Calculated properties

low quartz (SiO2), C_O–Zr_Si pair / PBE0 (remark: the host may rearrange around C_O–Zr_Si(+1)) / binding energy (positive if they attract) (C_O(+1) + Zr_Si(0) → C_O–Zr_Si(+1)): 1.01 eV
β-Ga2O3 in C2/m, C on O's site next to Ca on Ga's site / DFT-HSE06 (remark: the host may rearrange around C_O–Ca_Ga(+1); the host may rearrange around C_O(+2)) / binding energy (positive if they attract) (C_O(+2) + Ca_Ga(-1) → C_O–Ca_Ga(+1)): 1.08 eV